formula	system	method	remark	result
a-InGaZnO4 at a low density of 5.24 g/cm³	O atom (bonded to 1 In, 1 Ga and 2 Zn; 3.19 Å from the defect) at an O vacancy (charge +2; the missing O was bonded to 1 In, 1 Ga and 1 Zn; nearest metals In at 2.5 Å, Zn at 2.7 Å, Ga at 2.8 Å, Zn at 3.0 Å and In at 3.1 Å)	HSE06 on r2SCAN geometries	such values missed their lab check; a learned potential made the glass; the sign means little, as η is near 1	C_Q(¹⁷O) 1.71 MHz
amorphous In-Ga-Zn oxide (In:Ga:Zn = 4:2:3)	O atom (bonded to 1 In, 1 Ga and 1 Zn; 2.75 Å from the defect) at interstitial H (charge -1; as H on metal; nearest metals Zn at 1.6 Å, Zn at 2.0 Å, Ga at 2.5 Å, In at 3.2 Å and In at 3.2 Å)	LAK on r2SCAN geometries	such values missed their lab check; a learned potential made the glass; usually not the lowest form at this charge	C_Q(¹⁷O) -2.60 MHz
amorphous multicomponent oxide with In, Ga and Zn cations in a mole ratio of 1:1:2	O atom (bonded to 1 Ga and 2 Zn at 1.80 to 1.95 Å), defect-free, quenched sample 4	r2SCAN with semicore states	such values missed their lab check; a learned potential made the glass	C_Q(¹⁷O) 5.00 MHz
amorphous multicomponent oxide with In, Ga and Zn cations in a mole ratio of 2:1:1	O atom (bonded to 1 In, 1 Ga and 1 Zn; 2.45 Å from the defect) at an O vacancy holding two H (charge 0; as two H on metals; the missing O was bonded to 1 In, 1 Ga and 2 Zn; nearest metals In at 1.9 Å, Ga at 2.0 Å, Zn at 2.1 Å, Zn at 2.2 Å and Zn at 3.6 Å)	r²SCAN	such values missed their lab check; a learned potential made the glass	C_Q(¹⁷O) 3.88 MHz; EFG asymmetry parameter η 0.24
amorphous multicomponent oxide with In, Ga and Zn cations in a mole ratio of 1:3:6	O atom (bonded to 1 In, 1 Ga and 1 Zn; 2.71 Å from the defect) at interstitial H (charge +1; as a hydroxyl; nearest metals Zn at 2.5 Å, In at 2.5 Å, Zn at 2.8 Å, In at 2.8 Å and Zn at 2.8 Å)	HSE06 on r2SCAN geometries	such values missed their lab check; a learned potential made the glass	C_Q(¹⁷O) 4.59 MHz
amorphous ternary oxide containing indium and gallium in a mole ratio of 1 to 1	O atom (bonded to 2 In and 1 Ga; to 3 In and 1 Ga without the defect; 2.73 Å from the defect) at interstitial H (charge -1; as H on metal; nearest metals In at 1.9 Å, In at 2.0 Å, Ga at 2.6 Å, In at 2.9 Å and Ga at 3.4 Å)	r²SCAN	such values missed their lab check; a learned potential made the glass; usually not the lowest form at this charge; includes a lasting rearrangement of the glass	C_Q(¹⁷O) -2.95 MHz; EFG asymmetry parameter η 0.73
amorphous ternary oxide containing indium and zinc in a mole ratio of 2 to 1	O atom (bonded to 2 In and 2 Zn; 3.47 Å from the defect) at interstitial H (charge -1; as a hydroxyl; nearest metals Zn at 2.6 Å, In at 2.7 Å, In at 2.8 Å, Zn at 2.9 Å and In at 3.1 Å)	LAK on r2SCAN geometries	such values missed their lab check; a learned potential made the glass; it may ionize in a larger cell; metals trap two of the electrons, and in HSE06 such forms are almost never as stable as charge +1	C_Q(¹⁷O) 2.97 MHz
amorphous In2O3	O atom (bonded to 4 In; 3.01 Å from the defect) at interstitial H (charge +1; as a hydroxyl; nearest metals In at 2.5 Å, In at 2.6 Å, In at 2.7 Å, In at 2.8 Å and In at 3.0 Å)	r²SCAN	such values missed their lab check; a learned potential made the glass; the sign means little, as η is near 1	C_Q(¹⁷O) -2.21 MHz; EFG asymmetry parameter η 0.98